DFT results

crystal & space group & functional & result \\
\hline
FeCoS4 & P2_1/c & DFT-r2SCAN & cobalt 3d occupation number per atom 7.7; occupied Co 3d band center relative to the Fermi level -2.18 eV; iron 3d occupation number per atom 6.9; occupied Fe 3d band center relative to the Fermi level -2.09 eV; sulfur 3p occupation number per atom 4.3; occupied S 3p band center relative to the Fermi level -5.41 eV \\
Bi2TeO6 & P2_1/c & DFT-r2SCAN & Pugh's ductility index (B/G) 1.43; longitudinal sound velocity 2.86 km/s; transverse sound velocity 1.72 km/s; Debye-averaged speed of sound 1.90 km/s; Debye temperature θ_D 224 K; minimum lattice thermal conductivity 0.55 W m⁻¹ K⁻¹ \\
TaCoRh & P63/mmc & DFT-r2SCAN & average interband contribution to Im(ε) in the 800–2500 nm range 39 \\
CuPrSrSe3 & Pnma & r2SCAN+rVV10 & average electron effective mass 0.62 m0 \\
Sn4Cu3IrSr2 & P-4m2 & DFT-r2SCAN & principal component of the electric field gradient at the strontium site -1.12 ×10²¹ V/m²; Sr-site field-gradient asymmetry parameter 0.45; Sr quadrupolar coupling constant C_Q (absolute value) 8.29 MHz; maximum strontium nuclear quadrupole resonance (NQR) frequency 1.36 MHz \\
TaCuLi2S4 & Pmn2_1 & DFT-r2SCAN & electron effective mass along a 1.1 m0; electron effective mass along c 2.4 m0; electron effective mass along b 3.1 m0 \\
Y5Sc5Sn6 & Amm2 & DFT-r2SCAN & Curie-Weiss temperature θ_CW 36 K \\
Al3Pd4Zr & R-3m & DFT-r2SCAN & small-sphere absorption in water over the 400–700 nm range 23 μm²/μm³; small-sphere absorption in water over the 700–1350 nm range 5.4 μm²/μm³ \\
Cr2EuKO8 & C2/m & DFT-r2SCAN & Cr quadrupolar coupling constant C_Q (absolute value) 3.99 MHz; maximum chromium nuclear quadrupole resonance (NQR) frequency 2.21 MHz \\
Ca3YAl8 & R3m & DFT-r2SCAN & ε_2 at 3 eV excluding the intraband (Drude) term 12; ε_2 at 5 eV excluding the intraband (Drude) term 5.2 \\
Sc8CP3Se4 & R-3m & DFT-r2SCAN & CIE L* 64; CIE 1976 a* coordinate -2; b* (CIELAB color) -2; C* (CIELAB color) 3 \\
La4Te3S4 & C2/m & r2SCAN+rVV10 & average Bader volume of La 22.1 Å3; average Bader volume of Te 46.9 Å3; average Bader volume of S 31.0 Å3 \\
Bi6ZnBa2 & C2/m & r2SCAN+rVV10 & PDOS(E_F) of barium 5d orbitals per eV per atom of Ba 0.31; PDOS(E_F) of zinc 3d orbitals per eV per atom of Zn 0.011; PDOS(E_F) of bismuth 6s orbitals per eV per atom of Bi 0.031; PDOS(E_F) of bismuth 6p orbitals per eV per atom of Bi 0.53 \\
MnBiSe3 & P2_1/m & r2SCAN+rVV10 & resistivity–mean free path product along the worst axis 61.2 ×10⁻¹⁶ Ω m²; transport spin polarisation 100 % \\
TlMoH2Cl8 & P-1 & r2SCAN+U+rVV10 & net magnetization 0.08 μ_B/atom \\
Ni3PdZn4 & R-3m & DFT-r2SCAN & resistivity–mean free path product along the worst axis 9.17 ×10⁻¹⁶ Ω m²; transport spin polarisation 26 % \\
CrPbRbCl6 & P312 & r2SCAN+U+rVV10 shifted to the HSE06 gap & real part of the refractive index at 589 nm with the electric field perpendicular to c 1.87; c-axis refractive index at 589 nm 1.80 \\
Mg4GeSi & P4/mmm & DFT-r2SCAN & principal component of the electric field gradient at the magnesium site 0.056 ×10²¹ V/m²; Mg-site field-gradient asymmetry parameter 1; Mg quadrupolar coupling constant C_Q (absolute value) 0.267 MHz; maximum magnesium nuclear quadrupole resonance (NQR) frequency 0.071 MHz; principal component of the electric field gradient at the germanium site 0.23 ×10²¹ V/m²; Ge-site field-gradient asymmetry parameter 0.00 \\
SnIr2La4 & Cmcm & DFT-r2SCAN & ε_2 at 3 eV excluding the intraband (Drude) term 15; ε_2 at 5 eV excluding the intraband (Drude) term 8.6 \\
Fe2Rh3Zn & P4/mmm & DFT-r2SCAN & NN Fe–Rh separation 2.55 Å; NN Rh–Zn separation 2.61 Å \\
ZnHf2ScN & P4/mmm & DFT-r2SCAN & PDOS(E_F) of scandium 3d orbitals per eV per atom of Sc 0.50; PDOS(E_F) of hafnium 5d orbitals per eV per atom of Hf 0.70; PDOS(E_F) of zinc 3d orbitals per eV per atom of Zn 0.019; PDOS(E_F) of nitrogen 2p orbitals per eV per atom of N 0.043 \\
VMgAsO6 & P-31c & DFT-r2SCAN & oxygen 2p occupation number per atom 4.9; VBM-referenced center of mass of the occupied O 2p partial DOS -2.56 eV \\
Al2Th3 & P4/mbm & DFT-r2SCAN & average volume per atom 27.5 Å^3/atom \\
RbVO9S2 & P2_12_12_1 & DFT-r2SCAN & second-order elastic constant C44 11.6 GPa; second-order elastic constant C55 26.7 GPa; second-order elastic constant C66 19.5 GPa \\
Zr5In2Si2 & Cmce & DFT-r2SCAN & real part of the relative permittivity at 633 nm 3.4; imaginary relative permittivity (2nk) at 633 nm 20 \\
PdRh2Nb2 & C2/m & DFT-r2SCAN & CIE L* 82; CIE 1976 a* coordinate 0.00; b* (CIELAB color) 1; C* (CIELAB color) 1 \\
SnSr5Se6 & C2/m & r2SCAN+rVV10 & average volume per atom 30.0 Å^3/atom \\
O3-TiNaS2 & - & DFT-r2SCAN & normalized volume derivative of the magnetic moment, (V/M)(dM/dV) 0.26; modulus of hydrostatic compression 63.0 GPa \\
Pd4ScBa2Sb3 & P-4m2 & DFT-r2SCAN & bare Drude plasma energy 3.10 eV; smallest eigenvalue of the unscreened plasma frequency tensor 2.32 eV; ħω of the lowest plasmon 12.26 eV; Q_LSP (−ε′/ε″) at 633 nm 0.01; solar absorptivity of the opaque material 51 %; VLT (10 nm film) 40 % \\
Tl2SrTe2O6 & C2/m & r2SCAN+rVV10 & ΔE_f -1.47 eV per atom \\
CoSn4 & Fdd2 & DFT-r2SCAN & average net Bader charge per Co atom -0.57 e; average net Bader charge per Sn atom 0.14 e \\
Sn6CoY2 & Cmmm & DFT-r2SCAN & ε_2 at 0.5 eV excluding the intraband (Drude) term 58; ε_2 at 0.75 eV excluding the intraband (Drude) term 35; ε_2 at 1 eV excluding the intraband (Drude) term 24; ε_2 at 1.25 eV excluding the intraband (Drude) term 21; ε_2 at 1.5 eV excluding the intraband (Drude) term 24; ε_2 at 2 eV excluding the intraband (Drude) term 26 \\